According to DFT (r2SCAN), NiPt5VHfSi8 [Pm] has an average distance d_avg from Hf to the 10 nearest atoms of 2.738 angstrom and an average distance d_avg from V to the 10 nearest atoms of 2.623 angstrom.